formula  space group  case  method  remark  result
clean Si0.5Ge0.5(100)-p(2×2) with asymmetric dimers after uptake of 3.3 O/nm²  -  removal of one surface atom as GeO(g), cell area 1.23 nm²  r²SCAN+rVV10  not checked against measurements; a rebuilt layer, which a real surface needn't reach; an upper bound; one random arrangement of the alloy  lowest removal energy found among the sites, with any ligands supplied by the surface 4.93 eV
orthorhombic HfO2(100)/amorphous SiO2 stack  -  Hf atom (bonded to 7 O at 2.00 to 2.30 Å; 3.0 Å from the defect's centre; 1.1 Å into the orthorhombic HfO2 from the interface) at interstitial H (charge +1; 1.4 Å into the amorphous SiO2 from the interface) in a stack  HSE06 ΔSCF  atoms' shifts narrowly missed their lab check; one small model of the interface; the frozen core made Hf's shifts 21% too large in test molecules  ΔEB(Hf 4f) relative to the same atom in the defect-free system 0.63 eV
single NO molecule on suspended graphene with a one-ring hexavacancy whose 6 edge carbons are substituted by nitrogen  -  physically adsorbed  r²SCAN+rVV10  the spin state depends on the k-mesh  net spin magnetic moment μs 0.64 μB
single Ti adatom on 3% biaxially tensile-strained Pt(111)  -  -  RPBE  not checked against measurements  Ea for hopping along the fast-diffusion direction 0.354 eV; exchange diffusion barrier with a surface atom 0.432 eV
diffusion of silicon along a Σ7 (321)[-111] symmetrical tilt grain boundary in face-centered cubic rhodium  -  -  r2SCAN meta-GGA  this method missed its lab check  energy of substitutional Si relative to the lowest-energy Si configuration there 0.00 eV; energy of the Si_Rh–V_Rh pair relative to the most stable Si state there 0.81 eV; energy difference between the Si interstitial or interstitialcy and the most stable state of Si there 0.30 eV
monoclinic hafnium oxide  P21/c  Ba_Hf–V_O complex, charge -1, spin 1/2, on the O site with 3 Hf at a mean 2.08 Å, about C1 symmetry, nucleus: O with 4 Hf at 2.07 to 2.25 Å, 5.52 Å from the atom with the most spin  DD-PBE0 on HSE06 geometries  -  isotropic ¹⁷O hyperfine constant A_iso -8.31 MHz; uniaxial hyperfine constant b of the oxygen-17 nucleus (A∥ = a + 2b) -1.38 MHz; spin density integrated over the atom's Voronoi cell 0.010 electrons
wurtzite zinc oxide  P63mc  N_O–N_O complex, charge -1, Cs symmetry, local vibrational mode: the highest of 3, shared by the defect's N and N  PBEsol at r²SCAN's lattice  its lab check passed, but had no case like this; may lie within the host's longitudinal optical band  harm. freq. 600 1/cm
amorphous In-Ga-O with In:Ga = 3:1  -  Ga atom (bonded to 4 O at 1.82 to 1.89 Å), undefected host, quenched structure no. 8  HSE06 on r²SCAN geometries  such values missed their lab check; a learned potential made the glass  quadrupole interaction constant C_Q of the ⁷¹Ga nucleus -21.9 MHz
N vacancy with added 2 F near the interface of pseudomorphic Al0.25Ga0.75N on GaN(0001)  -  Ga-face GaN(0001)/Al0.25Ga0.75N, interface no. 1, 1.6 Å on the GaN side  HSE06 hybrid DFT  one site in one model; shallow levels aren't counted  charge state stable throughout the band gap of GaN 1 e
amorphous Ga2O3  -  O atom (bonded to 3 Ga; 3.26 Å from the defect) at interstitial H (charge -1; as a hydroxyl; nearest metals Ga at 2.4 Å, Ga at 2.5 Å, Ga at 2.7 Å, Ga at 3.3 Å and Ga at 3.3 Å)  HSE06 on r²SCAN geometries  such values missed their lab check; a learned potential made the glass; metals trap two of the electrons; includes a lasting rearrangement of the glass  C_Q(¹⁷O) 6.11 MHz
two-layer stack of MgBr2 atop SnSe2 in the antiparallel registry lying halfway between AbC AcB and AbC BaC  -  stacking written from the bottom layer up, anion sites capitalized, lattice mismatch fully accommodated by strain  HSE06-D3(BJ) on r²SCAN+rVV10 geometries  not checked against measurements  potential step (top vacuum minus bottom vacuum) 83.4 mV
F_O point defect in a-HfO2 sandwiched by Ru(0001) contacts  -  4.0 angstrom from the electrode's outer atomic plane at interface no. 1, inside non-crystalline HfO2, bonding partners 3 Hf, 10.5×10¹³ per square centimetre  LAK  one site in one model; the defect moves or rebonds away from this site; far spins add noise; not checked against measurements  defect formation energy, EF set by the metal electrode, μ from the total energies of the F2 and O2 molecules -0.61 eV
diamond cubic silicon  -  In_Si–Ni_i complex, charge 0, spin 1/2, about Cs symmetry, nucleus: Si with 4 Si at 2.33 to 2.45 Å and 1 Ni at 2.37 Å, 2.37 Å from the atom with the most spin, mean of 2 alike  PBEsol on HSE06 geometries  -  spin density integrated over the atom's Voronoi cell 0.012 electrons
sinoite (disilicon dinitride oxide)  -  B_Si–P_Si complex, charge -1, spin 1/2, about C1 symmetry, nucleus: B with 1 O at 1.47 Å and 3 N at 1.57 to 1.59 Å, part of the defect, 3.03 Å from the atom with the most spin  PBEsol on HSE06 geometries  this charge is never the stable one  isotropic hyperfine parameter a for ¹¹B 69.6 MHz; ¹¹B anisotropic hyperfine constant b (A∥ = a + 2b) 5.97 MHz; nuclear quadrupole coupling constant of ¹¹B -0.24 MHz; spin density integrated over the atom's Voronoi cell 0.056 electrons
amorphous 1:1:2 indium-gallium-zinc oxide  -  In atom (neighbours O at 2.03, 2.10, 2.11 and 2.17 Å; nearest metal Ga at 2.65 Å; 2.31 Å from the defect) at an O vacancy holding one H (charge 0; as H on metal; the missing O was bonded to 1 In and 2 Zn; nearest metals Zn at 1.7 Å, Zn at 2.0 Å, In at 2.3 Å, Zn at 3.0 Å and Zn at 3.1 Å)  r2SCAN meta-GGA  a learned potential made the glass; this form is never the stable one in HSE06  s-like net spin within the atom's PAW radius 0.051 electrons; p-orbital spin population in the atom's PAW sphere 0.059 electrons; d-orbital spin population in the atom's PAW sphere 0.019 electrons
gaseous Ni(OH)(hfac)⁻  -  doublet, anion of: (hexafluoroacetylacetonato)(hydroxo)nickel  ωB97X-D3(BJ)  -  zero-point energy EZP 2.147 eV
bare Ir(111)  -  ordered monolayer of the phosphonic acid C11H25O3P (R-PO(OH)2 → RPO3H* + ½ H2, R = undecyl), 4.49 molecules per nm², 2 per cell  rev-vdW-DF2  this kind of calculation missed its lab check; such tilts were far too large  average inclination of the tails to the substrate normal 36.5 deg
gaseous SiCl3(hmds)⁺  -  doublet, cation of: (bis(trimethylsilyl)amino)trichlorosilane  ωB97X-D3(BJ)  -  Hirshfeld spin population on the bis(trimethylsilyl)amido ligand 0.91
4H-silicon carbide  -  Mg_Si–Ti_Si complex, 4H polytype, charge 0, spin 1, on the quasi-cubic site of Si and the quasi-cubic site of Si, about C1 symmetry, nucleus: Mg with 4 C at 2.04 to 2.14 Å, part of the defect, 2.14 Å from the atom with the most spin  r²SCAN on HSE06 geometries  the ground state is unsure  e²qQ/h for ²⁵Mg -12.4 MHz; spin density integrated over the atom's Voronoi cell 0.094 electrons
ordered Mg0.75Cd0.25Te  P-43m  C_Cd, ordered phase of the alloy  HSE06 hybrid DFT  -  PL band width W(300 K) for electron capture by the +1 state 0.32 eV
fourth transition state in the aqueous cleavage of the Si-O bond of Si(OH)F2-OSi(OH)3 (a cluster model of SiO2) by HO2⁻ (keeping its O-O bond)  -  3 further explicit waters, etchant at 1 mol/L, associative path; at this point: Si-O breaks  ωB97M-V/SMD//B3LYP-D4  -  WBI(Si–O_leaving) 0.17; net atomic charge of the silicon centre from intrinsic atomic orbitals 1.92 e; IAO charge on the leaving O -0.89 e
amorphous In-Zn-O with In:Zn = 1:5  -  mean spectrum of 8 random O atoms, no defects, quench #5, broadening = 1 eV, energy calibrated to expt. ZnO peak  r²SCAN with a full core hole  such values missed their lab check; a learned potential made the glass  O K-edge XANES onset energy at σ = 0.25 Mb 531.92 eV; absorption-weighted mean photon energy ⟨E⟩ at the O K edge from 528 to 548 eV 538.49 eV; O K-edge XAS peak position (1st of 2 peaks) 534.8 eV; energy of the 2nd of 2 maxima in the oxygen K-edge X-ray absorption spectrum 537.3 eV
Si-rich hydrogenated amorphous silicon nitride (a-SiN:H, 13 at.% H, Si52N56H16 supercell)  -  reaction Si-H + NH3 → Si-NH2 + H2 of one molecule with one Si-H bond, for the bond that gave the lowest TS in the search  r²SCAN+rVV10  barely checked against measurements; the glass is a bond-switching model; probably about 0.2 eV too low, to judge by coupled cluster on molecules  activation energy relative to the molecule's lowest-energy state next to the bond 1.19 eV
bare, unpassivated (10-10) AlN  -  Si atom (bonded to 3 H and N, and to N of the surface) of intact adsorbed SiH3(NMe2), 1.08 nm⁻² coverage  r²SCAN+rVV10  at best metastable, as a reacted form is lower  smallest bond length d(Si–H) 1.49 angstrom; largest bond length d(Si–H) 1.69 angstrom; d(Si–N) 1.99 angstrom; d(Si–N_surf) 1.85 angstrom; perpendicular height above the outermost heavy atom of the adsorbate-free substrate 1.7 angstrom